Calculated properties

compound & case & functional & remark & result \\
\hline
amorphous In-Ga-Zn-O (In:Ga:Zn = 5:1:3) & O atom (bonded to 2 In, 1 Ga and 1 Zn at 1.90 to 2.23 Å), defect-free quenched configuration #4 & LAK on r2SCAN geometries & such values missed their lab check; a learned potential made the glass & nuclear quadrupole coupling constant C_Q of ¹⁷O 1.99 MHz \\
gas-phase dissociative electron attachment e⁻ + Mn(MeCp)(CO)3 → Mn(MeCp)(CO)2⁻ + CO & - & B2GP-PLYP-D3(BJ)//ωB97X-D3(BJ) & not checked against measurements; the double hybrid and the other functionals disagree; spin-contaminated & 0 K thermochemical limit for the reaction 2.42 eV \\
H-terminated Si(001)-(2×1) apart from the reaction site, with one subsurface Ge atom directly below the reaction site & reaction Si2H6(g) → SiH3* + SiH3* (dissociative adsorption) at the two atoms of one dimer (bare Si and bare Si), 2.36 nm² simulation cell & HSE06-D3(BJ)//r2SCAN+rVV10 & r2SCAN+rVV10 missed its lab check on barriers & activation energy with respect to the adsorbed reactant 0.39 eV; energy of the transition state above the separated reactants -0.25 eV; reverse activation barrier Ea(rev) 2.61 eV; max(Ej − Ei) over all states i and later states j of the reaction path 0.39 eV \\
ZrO2 (polar orthorhombic Pca2₁) doped with In on 6.25% of the cation sublattice and charge-balanced by vacancies on 1.56% of O sites & (001) film, 0% biaxial strain, Zr30In2O63 SQS cell, single domain, axis 1 = long axis, axis 3 ∥ P (fluorite reference) & r2SCAN+rVV10 & not checked against measurements & C44 82 GPa; C55 79 GPa; C66 112 GPa \\
isolated Cs⁰–La⁰ atom pair & lowest state found, a positive value means La is the positive end of the dipole & scalar-relativistic r2SCAN & - & dipole moment at a separation of 0.8 Å -0.13 D; dipole moment at a separation of 0.9 Å 0.47 D; dipole moment at a separation of 1 Å 0.86 D; dipole moment at a separation of 1.1 Å 0.77 D; dipole moment at a separation of 1.2 Å 0.98 D; dipole moment at a separation of 1.3 Å 0.13 D \\
the gas-phase reaction Mg(NHMe)2 → MgH(NHMe) + HN=CH2 & - & ωB97M(2)//PBE0-D3(BJ) & not checked against measurements & enthalpy of reaction at 298 K 146.2 kJ mol⁻¹ \\
AlN(10-10), with one F on each top Al and one H on each top N & band of the Al-F stretch of F bonded to Al (one mode per cell), slab model with a cell area of 0.9 nm² & DFT-PBEsol & - & d_avg of the bonds involved in the stretching mode 1.676 Å \\
gas-phase reaction Al(CH3)3 + Si(O)(OSiH3)2 → Al(OSi(CH3)(OSiH3)2)(CH3)2 & second reactant: a molecular model of a silanone, which is an Si=O; surface modeled: silica & PW6B95-D3(BJ)//ωB97X-D3(BJ) & not checked against measurements; the new group bends back onto the metal, which a surface may not allow & ΔH_rxn at 298 K -371.2 kJ mol⁻¹ \\
borophosphosilicate glass with three B and two P to 14 Si (modelled as Si28B6P4O75) & reaction Si-O + H2O → Si-OH + H-O of one molecule with one Si-O bond, at one 1.62 Å bond picked for a low transition state, with the attacked Si bonded to 4 O, and the leaving O to 2 Si at an angle of 133° to the bond & r2SCAN+rVV10 & barely checked against measurements; the glass is a bond-switching model; probably about 0.2 eV too low, to judge by coupled cluster on molecules & E(TS) − E(free molecule) − E(empty glass) 0.32 eV; activation energy relative to the molecule's lowest-energy state next to the bond 1.30 eV \\
amorphous HfO2 between TiN(001) electrodes with 5.2 more O per nm² & Hf atom (bonded to 6 O at 1.97 to 2.33 Å and 1 N at 2.54 Å; 2.5 Å into the amorphous HfO2 from the electrode's outer plane) in a stack & LAK ΔSCF on r2SCAN geometries & atoms' shifts narrowly missed their lab check; one small model of the interface; the stack has a lower, rebuilt form; the shift's zero is unsure by a few tenths of an eV; the frozen core made Hf's shifts 21% too large in test molecules & Hf 4f core-electron binding energy shift (ΔCEBE), zeroed at the mean for amorphous HfO2 lying 3 to 5.5 Å from the metal -0.38 eV \\
amorphous In-Zn-O with In:Zn = 1:2 & O atom (bonded to 3 In and 1 Zn; 3.13 Å from the defect) at an O vacancy holding two H (charge 0; as two H on metals; the missing O was bonded to 2 In and 2 Zn; nearest metals Zn at 1.9 Å, In at 2.1 Å, In at 2.2 Å, Zn at 3.0 Å and Zn at 3.3 Å) & DFT-r2SCAN & such values missed their lab check; a learned potential made the glass & nuclear quadrupole coupling constant C_Q of ¹⁷O 2.23 MHz; ηQ 0.39 \\
reaction 3/4 [AlH(CH3)2]2(g) + 1/2 [RhCl3]2(g) → Rh(s) + 3/2 Al(CH3)Cl2(g) + 3/2 CH4(g) & - & optB88-vdW//rev-vdW-DF2 & this method missed its lab check, putting depositions too far uphill & ΔEel for the reaction -5.41 eV; Gibbs free energy of reaction at 200 °C and 1 bar partial pressure of each gas -6.35 eV; Gibbs free energy of reaction at 300 °C and 1 bar partial pressure of each gas -6.56 eV; Gibbs free energy of reaction at 400 °C and 1 bar partial pressure of each gas -6.76 eV \\